Compound; Space group; Case; Functional; DOS near EF (about ±0.4 eV) [states/eV per atom]
tetragonal RhNiAs; #129; neutral arsenic on the nickel site, 24-site supercell; r²SCAN; 0.364